We ran BEEF-vdW on GdYNb2O8 [I-4m2] (remark: doubtful: it includes the strain energy of another functional's geometry) and found that its energy of mixing from GdNbO4 and YNbO4 in the I41/amd structure is 1.120 meV/atom.